Simulation summary

formula & space group & method & electron effective mass [m_e] \\
\hline
ordered Ba₀.₂₅Sr₀.₅Ca₀.₂₅Te & P2/m & r2SCAN+rVV10 & 0.38 \\
CaAsS₃ & P2₁/c & r2SCAN & 2.00 \\
ZnIn₂Se₂S₂ & C2 & r2SCAN+rVV10 & 0.19 \\
GdYO₃ & Pnma & r2SCAN & 31.00 \\
AgTiWO₆ & C2/c & r2SCAN & 2.10 \\
K₂PtTe₂ & Immm & r2SCAN+rVV10 & 0.39 \\
RbIn2TiBr6 & P-1 & r2SCAN+U+rVV10 & 3.90 \\
CsLiInBr₃ & P2₁/m & r2SCAN+rVV10 & 1.10 \\
Na₂AgNdI₆ & R3 & r2SCAN+rVV10 & 1.80 \\
Rb3ScNp2S6 & C2/m & r2SCAN+rVV10 & 0.44 \\
mullite-type Bi₂Ga₄O₉ & - & r2SCAN & 0.66 \\
KSn₃As₃ & Pnma & r2SCAN+rVV10 & 0.31 \\